First-principles data

r2SCAN with HSE06 band edges gives Va_Cu in monoclinic Cu2TiSe3 in C2/m (Wyckoff 4i, x = 0.29, y = 0, z = 0.56, growth conditions giving the defect its lowest formation energy) a formation energy with Fermi level in mid gap of -0.01 eV.
DD-RSH-CAM gives As_i in cubic magnesium arsenide in Ia-3 (remark: further charges may be stable) a transition level above valence band (+3/+2) of 0.61 eV, a transition level below conduction band (+3/+2) of 1.71 eV, a transition level above valence band (+2/+1) of 0.65 eV, a transition level below conduction band (+2/+1) of 1.67 eV, a transition level above valence band (+1/0) of 0.82 eV and a transition level below conduction band (+1/0) of 1.50 eV.